Computed values

We ran r2SCAN on rescaled PBEsol geometries on a free-standing 0.8 nm thick (110) film of CoAl (space group Pm-3m) (4 atomic layers) (remark: not checked against measurements) and found that its E − E_bulk per atom at 0 K is 0.434 eV/atom and its excess energy per unit nominal surface area at 0 K is 2.47 J m-2. When a free-standing (11-20) slab, 1.35 nm thick, of Ru (space group P6_3/mmc, hexagonal) (10 monolayers) is calculated with PBEsol on rescaled r2SCAN geometries (remark: not checked against measurements), the E − E_bulk per atom at 0 K is 0.479 eV/atom and the excess energy per unit nominal surface area at 0 K is 3.88 J m-2. When an isolated [111] nanowire with a diameter of 0.8 nm, made of Rh (space group Fm-3m, cubic) (24 atoms per unit cell) is calculated with PBEsol on rescaled r2SCAN geometries (remark: not checked against measurements), the E − E_bulk per atom at 0 K is 1.283 eV/atom and the excess energy per unit nominal surface area at 0 K is 3.02 J m-2. We ran r²SCAN on a free-standing (100) slab, 0.5 nm thick, of Ta (space group Im-3m, cubic) (3 monolayers) (remark: not checked against measurements) and found that its E − E_bulk per atom at 0 K is 1.207 eV/atom and its excess energy per unit nominal surface area at 0 K is 2.65 J m-2. We ran PBEsol on rescaled r2SCAN geometries on an isolated [110] nanowire with a diameter of 0.48 nm, made of Cu (space group Fm-3m, cubic) (4 atoms per unit cell) (remark: not checked against measurements) and found that its E − E_bulk per atom at 0 K is 1.118 eV/atom and its excess energy per unit nominal surface area at 0 K is 1.89 J m-2. When a free-standing (110) slab, 4.01 nm thick, of Mo (space group Im-3m, cubic) (18 monolayers) is calculated with PBEsol on rescaled r2SCAN geometries (remark: not checked against measurements), the E − E_bulk per atom at 0 K is 0.151 eV/atom and the excess energy per unit nominal surface area at 0 K is 3.15 J m-2. We ran RPBE on rescaled r2SCAN geometries on a free-standing 1.03 nm diameter [100] nanowire of Al (space group Fm-3m) (21 atoms per repeat) (remark: not checked against measurements) and found that its E − E_bulk per atom at 0 K is 0.407 eV/atom and its excess energy per unit nominal surface area at 0 K is 1.02 J m-2. We ran r²SCAN on an isolated [111] nanowire with a diameter of 0.57 nm, made of AlRu (space group Pm-3m, cubic) (10 atoms per unit cell, composition Al5Ru5) (remark: not checked against measurements; magnetic here, unlike the bulk, perhaps spuriously) and found that its E − E_bulk per atom at 0 K is 1.624 eV/atom and its excess energy per unit nominal surface area at 0 K is 2.80 J m-2. We ran r²SCAN on an isolated [001] nanowire with a diameter of 0.48 nm, made of Al2Cu (space group I4/mcm, tetragonal) (6 atoms per unit cell, composition Al4Cu2) (remark: not checked against measurements) and found that its E − E_bulk per atom at 0 K is 1.144 eV/atom and its excess energy per unit nominal surface area at 0 K is 1.53 J m-2. We ran PBEsol on rescaled r2SCAN geometries on a free-standing (110) slab, 1.36 nm thick, of WSi2 (space group I4/mmm, tetragonal) (6 monolayers) (remark: not checked against measurements) and found that its E − E_bulk per atom at 0 K is 0.315 eV/atom and its excess energy per unit nominal surface area at 0 K is 2.57 J m-2. We ran r²SCAN on a free-standing (110) slab, 0.61 nm thick, of AlNi (space group Pm-3m, cubic) (3 monolayers) (remark: not checked against measurements) and found that its E − E_bulk per atom at 0 K is 0.430 eV/atom and its excess energy per unit nominal surface area at 0 K is 1.79 J m-2. When an isolated [2-1-10] nanowire with a diameter of 0.85 nm, made of WC (space group P-6m2, hexagonal) (16 atoms per unit cell, composition W8C8) is calculated with r²SCAN (remark: not checked against measurements; magnetic here, unlike the bulk, perhaps spuriously), the E − E_bulk per atom at 0 K is 1.281 eV/atom and the excess energy per unit nominal surface area at 0 K is 4.19 J m-2. We ran r²SCAN on a free-standing 0.92 nm diameter [100] nanowire of Al3Sc (space group Pm-3m) (16 atoms per repeat, as Al12Sc4) (remark: not checked against measurements) and found that its E − E_bulk per atom at 0 K is 0.805 eV/atom and its excess energy per unit nominal surface area at 0 K is 1.74 J m-2. When a free-standing (111) slab, 2.26 nm thick, of Pt (space group Fm-3m, cubic) (10 monolayers) is calculated with RPBE on rescaled PBEsol geometries (remark: not checked against measurements), the E − E_bulk per atom at 0 K is 0.110 eV/atom and the excess energy per unit nominal surface area at 0 K is 1.28 J m-2. When a free-standing 0.63 nm diameter [001] nanowire of MoSi2 (space group I4/mmm) (18 atoms per repeat, as Mo6Si12) is calculated with RPBE on rescaled r2SCAN geometries (remark: not checked against measurements), the E − E_bulk per atom at 0 K is 1.089 eV/atom and the excess energy per unit nominal surface area at 0 K is 2.01 J m-2. We ran r²SCAN on a free-standing 3.07 nm thick (100) film of NiSi (space group Pnma) (48 atomic layers, both faces Si-terminated and cut 0.87 Å above the next Ni layer) (remark: not checked against measurements) and found that its E − E_bulk per atom at 0 K is 0.113 eV/atom and its excess energy per unit nominal surface area at 0 K is 2.34 J m-2. We ran r2SCAN on rescaled PBEsol geometries on a free-standing (0001) slab, 0.99 nm thick, of Co (space group P6_3/mmc, hexagonal) (5 monolayers) (remark: not checked against measurements) and found that its E − E_bulk per atom at 0 K is 0.297 eV/atom and its excess energy per unit nominal surface area at 0 K is 2.24 J m-2. We ran PBEsol on rescaled r2SCAN geometries on a free-standing 1.04 nm thick (100) film of RhAl (space group Pm-3m) (7 atomic layers, both faces Al-terminated) (remark: not checked against measurements; the relaxation wasn't fully converged) and found that its E − E_bulk per atom (0 K, μ of excess atoms set to that of metallic Al) is 0.275 eV/atom and its E_excess/A_nominal at 0 K (surplus atoms vs. metallic Al) is 1.75 J m-2. When a free-standing (010) slab, 1.24 nm thick, of TiSi2 (space group Fddd, orthorhombic) (18-atomic-layer slab, Si termination on both sides, each truncated 0.72 Å above the underlying Ti layer, axes chosen so that a < b < c) is calculated with PBEsol on rescaled r2SCAN geometries (remark: not checked against measurements), the E − E_bulk per atom at 0 K is 0.304 eV/atom and the excess energy per unit nominal surface area at 0 K is 2.17 J m-2. When a free-standing 1.7 nm diameter [100] nanowire of W (space group Im-3m) (45 atoms per repeat) is calculated with r²SCAN (remark: not checked against measurements), the E − E_bulk per atom at 0 K is 0.918 eV/atom and the excess energy per unit nominal surface area at 0 K is 3.91 J m-2. When a free-standing 0.79 nm diameter [100] nanowire of Al3Ti (space group I4/mmm) (D022 structure, 12 atoms per repeat, as Al9Ti3) is calculated with r²SCAN (remark: not checked against measurements; magnetic here, unlike the bulk, perhaps spuriously), the E − E_bulk per atom at 0 K is 1.042 eV/atom and the excess energy per unit nominal surface area at 0 K is 2.11 J m-2.